formula; symmetry; case; functional; result; measured
MgSrSF2; No. 99; -; PBEsol; V/N 17.2 A^3/atom; -
Heusler GaNi2Ti; No. 225; -; PBEsol; "density of electronic states g(E) within roughly 0.2 eV on either side of the Fermi level 0.830 states/eV per atom; average band velocity magnitude at E_F 2.852 10⁵ m/s; Voigt–Reuss–Hill shear modulus 58.68 GPa; Hill Young's modulus E_H 159.3 GPa; c11 219.1 GPa; c12 169.5 GPa"; -
Ca2NaKCl2Br4; No. 38; -; r2SCAN; "lowest zone-center optical phonon frequency (negative if imaginary) 35.08 cm⁻¹; mean high-frequency relative permittivity 2.844; long-wavelength index of refraction (isotropic average) 1.686"; -
CrSbF6; No. 148; -; PBEsol+U; lowest zone-center optical phonon frequency (negative if imaginary) 122.6 cm⁻¹; -
Cu2NbTi; No. 123; on the lattice of TiNbZn2; r2SCAN+D3(BJ); "density of electronic states g(E) within roughly 0.2 eV on either side of the Fermi level 1.067 states/eV per atom; average band velocity magnitude at E_F 3.764 10⁵ m/s"; -
NiCrBaAs2; No. 119; -; optPBE-vdW; "density of electronic states g(E) within roughly 0.2 eV on either side of the Fermi level 0.518 states/eV per atom; spin polarization ratio near the Fermi energy 81.45 %; largest local magnetic moment (spin contribution) 2.366 Bohr magnetons"; -
Sn2AuI7; P-1; -; PBEsol; θ_D from elastic constants 119.5 K; -
Fe4RuTa; No. 216; -; MACE-MPA-0 (machine-learned potential); enthalpy of formation -0.11 eV per atom; -
Sc5SbAs4; No. 71; -; vdW-DF3-opt1; enthalpy of formation -1.34 eV per atom; -
Ge5SSe3Te; No. 160; +1% biaxial strain in the (0001) plane, other dimensions held; v2-sregTM; calculated minimum vertical band gap 0.730 eV; -
Cu3N; No. 221; +2.25% biaxial strain in the (001) plane; HSE06; calculated electronic band gap 1.09 eV; unstrained Cu3N (anti-ReO3, Pm-3m): optical gap 1.92 eV (UV-vis absorption)
antiperovskite Ca3NBi; Pm-3m; at 2 GPa; PBEsol; "lowest zone-center optical phonon frequency (negative if imaginary) 102.2 cm⁻¹; lattice thermal conductivity at 300 K, averaged over x, y and z 5.687 W/m-K; orientation-averaged phonon thermal conductivity at 300 K for isotopically pure material 5.776 W/m-K"; -
In2Pd; No. 140; +1.6% biaxial strain in the (100) plane; vdW-DF-cx; density of electronic states g(E) within roughly 0.2 eV on either side of the Fermi level 0.387 states/eV per atom; -
In5P4Sb; No. 44; -; PBEsol; "lowest zone-center optical phonon frequency (negative if imaginary) 40.01 cm⁻¹; lattice thermal conductivity at 300 K, averaged over x, y and z 14.34 W/m-K; orientation-averaged phonon thermal conductivity at 300 K for isotopically pure material 14.39 W/m-K"; -
Mg3Y6Cu2Ni; Cmmm; -1% biaxial strain in the (010) plane; HSE06; V/N 24.1 A^3/atom; -
In2SnPd; No. 65; -; HSE06; V/N 24.8 A^3/atom; -